With GGA-PBEsol, we obtain for Mn$_2$FeSn in Ama2 an E$_f$ of 0.08 eV atom⁻¹.